Simulation summary

compound & space group & case & functional & remark & result \\
\hline
NiPt(CN)6 & Fm-3m & - & r2SCAN and HSE06 & - & strongest IR peak position 463 cm^-1; IR intensity of the most intense mode 429 km/mol; total infrared intensity 807 km/mol; highest LO frequency of the IR-active modes 2295 cm^-1 \\
Cu2MgSiS4 & Pmn21 & S 2p3/2 core level & HSE & - & electron binding energy with the valence band edge Ev taken as zero 161.34 eV \\
SiSe2 & P21/c & temperature: 600 K & r2SCAN+rVV10 & - & cubic anharmonic force as a percentage of the harmonic force at classical thermal displacements 23; percent 4-phonon contribution to τ⁻¹ of heat-carrying phonons 17; percentage of lattice thermal conductivity from wave-like tunnelling 10 \\
KCN7 & P21/c & - & r²SCAN & without LO-TO splitting & ω_max(Γ) 2257 cm^-1 \\